First-principles data

At the r2SCAN+rVV10 level, SnO<sub>2</sub>(100) (P4<sub>2</sub>/mnm)/Sr<sub>2</sub>TiO<sub>4</sub>(001) (I4/mmm) shows an ideal work of separation of 0.932 J/m2, a minimum interfacial distance of 1.95 Å and an interfacial dipole energy of 2.35 eV.
According to r2SCAN+rVV10, Pm-3m NbIr3(110) on P-6m2 WC(10-10), fit 3 has an ideal work of separation of 5.45 J/m2, a minimum interfacial distance of 1.94 Å and a contact potential difference V<sub>CPD</sub> of -0.902 eV.
At the r2SCAN+rVV10 level, Bi<sub>3</sub>Se<sub>4</sub>(0001) (R-3m)/NbN(10-11) (P-6m2), fit 2 shows an ideal work of separation of 2.87 J/m2, a minimum interfacial distance of 2.56 Å and a contact potential difference V<sub>CPD</sub> of 0.987 eV.
At the r2SCAN+rVV10 level, CaS(100) (Fm-3m)/BaTiO<sub>3</sub>(100) (P4mm) shows an ideal work of separation of 1.78 J/m2, a minimum interfacial distance of 2.43 Å and an interfacial dipole energy of -0.266 eV.
According to r2SCAN+rVV10, BN(110) (F-43m)/CuBSe<sub>2</sub>(101) (I-42d) has an ideal work of separation of 0.472 J/m2, a minimum interfacial distance of 2.00 Å and an interfacial dipole energy of -0.131 eV.
At the r2SCAN+rVV10 level, CaAg(111) (Cmcm)/Te<sub>2</sub>SO<sub>7</sub>(110) (Pmn2<sub>1</sub>) (remark: this method failed a lab check: work of separation) shows an ideal work of separation of 4.18 J/m2.
At the r2SCAN+rVV10 level, Au(111) (Fm-3m)/XeIF<sub>7</sub>(112) (I4/m) (remark: this method failed a lab check: work of separation) shows an ideal work of separation of 0.326 J/m2.
According to r2SCAN+rVV10, TiC(100) (Fm-3m)/TaC(100) (Fm-3m) has an ideal work of separation of 4.51 J/m2, a minimum interfacial distance of 2.15 Å and a contact potential difference V<sub>CPD</sub> of 0.968 eV.
At the r2SCAN+rVV10 level, P4/mmm BaNb7O9(001) on P63/mmc Ru(10-10) shows an ideal work of separation of 2.64 J/m2, a minimum interfacial distance of 2.20 Å and a contact potential difference V<sub>CPD</sub> of -1.93 eV.
At the r2SCAN+rVV10 level, Ba<sub>2</sub>Nb<sub>5</sub>O<sub>9</sub>(001) (P4/mmm)/SnTe(100) (Fm-3m) (remark: this method failed a lab check: work of separation) shows an ideal work of separation of 0.890 J/m2.
According to r2SCAN+rVV10, YCu<sub>5</sub>(11-21) (P6/mmm)/WSi<sub>2</sub>(101) (I4/mmm) has an ideal work of separation of 3.26 J/m2, a minimum interfacial distance of 2.28 Å and a contact potential difference V<sub>CPD</sub> of -1.15 eV.
According to r2SCAN+rVV10, CdS(10-10) (P6<sub>3</sub>mc)/Ge(100) (Fd-3m), fit 2 has an ideal work of separation of 0.946 J/m2, a minimum interfacial distance of 2.35 Å and an interfacial dipole energy of 0.224 eV.
According to r2SCAN+rVV10, Ca<sub>2</sub>SnO<sub>4</sub>(101) (Pbam)/ZnS(110) (F-43m) has an ideal work of separation of 0.913 J/m2, a minimum interfacial distance of 1.96 Å and an interfacial dipole energy of -1.57 eV.
According to r2SCAN+rVV10, P21/c HfO2(11-1) on Pm-3m CsPbF3(100) has an ideal work of separation of 1.09 J/m2, a minimum interfacial distance of 2.06 Å and an interfacial dipole energy of 1.64 eV.
At the r2SCAN+rVV10 level, P-3m1 MgBe2N2(0001) on Fd-3m Ge(111), fit 2 shows an ideal work of separation of 0.713 J/m2, a minimum interfacial distance of 2.03 Å and an interfacial dipole energy of -1.17 eV.
At the r2SCAN+rVV10 level, P42/nmc ZrO2(001) on I4mm Pb2ZrTiO6(110) [perovskite (100)] shows an ideal work of separation of 1.64 J/m2, a minimum interfacial distance of 1.91 Å and an interfacial dipole energy of 1.11 eV.